First-principles data

With r2SCAN, we obtain for NiFeB$_{2}$ (I4$_{1}$md) a cell volume per atom of 8 Å^3/atom.

With HSE06, we obtain for K$_{6}$NaGeVO$_{8}$ (P2$_{1}$) a cell volume per atom of 19 Å^3/atom.

With phonons at Γ and the response to a field (r2SCAN+rVV10), we obtain for InTl$_{3}$Te$_{4}$ (I$\bar{4}$2m) (temperature: 600, bands: hse06, carriers: electrons, doping: 19) a low-frequency dielectric constant used as input to AMSET of 33.4 and an effective polar optical phonon energy ħω_po of 9 meV.

With r2SCAN, we obtain for Sn$_{3}$Zr$_{3}$Sc$_{2}$B (P6$_{3}$/mcm) an incompressibility of 100 GPa.